Q: What does r2SCAN give for tetragonal TiPd2In (P4/mmm)?
A: The lattice constant a is 3.251 Å, the lattice constant c is 6.320 Å, the density is 9.336 g/cm³ and the mean distance to the nearest neighbour is 2.741 Å.

Q: What does r2SCAN give for orthorhombic ZrSc2Pt3Pd3In3 (Imm2) (-1% biaxial strain in the (100) plane)?
A: The lattice constant a is 4.684 Å, the lattice constant b is 13.78 Å, the lattice constant c is 6.487 Å, the density is 11.35 g/cm³, the mean distance to the nearest neighbour is 2.798 Å and the shortest distance from Pt to its first shell of neighbours is 2.791 Å.

Task: estimate the r2SCAN result for monoclinic CuAgHgSnSe2Te2 (C2) (-0.8% biaxial strain in the (010) plane).
Answer: lattice constant a 8.676 Å, lattice constant b 12.19 Å, lattice constant c 6.141 Å, density 6.466 g/cm³, mean distance to the nearest neighbour 2.546 Å and shortest distance from Sn to its first shell of neighbours 2.604 Å

Q: What does r²SCAN+rVV10 give for W3MoSe2Te6 (P3m1) (+2.4% uniaxial strain along [1-100])?
A: The lattice constant a is 3.533 Å, the lattice constant c is 27.79 Å, the density is 8.808 g/cm³, the mean distance to the nearest neighbour is 2.676 Å, the shortest distance from W to its first shell of neighbours is 2.572 Å and the longest distance from W to its first shell of neighbours is 2.729 Å.